Within r2SCAN meta-GGA, Fe7Ni in Im-3m is found to have an ε_1 at 633 nm of -3.7 and an ε_2 at 633 nm of 19.
SrMgCuZn2 in Imm2 was studied in r2SCAN meta-GGA, where its ε_1 at 633 nm equals -15 and its ε_2 at 633 nm equals 6.5.
Within r2SCAN meta-GGA, ordered Hf0.5Zr0.5Nb7 in Cmmm is found to have an ε_1 at 633 nm of -5.7 and an ε_2 at 633 nm of 15.
Within r2SCAN meta-GGA, Ce2Ni7P4 in Pmn2_1 is found to have an ε_1 at 633 nm of 0.08 and an ε_2 at 633 nm of 18.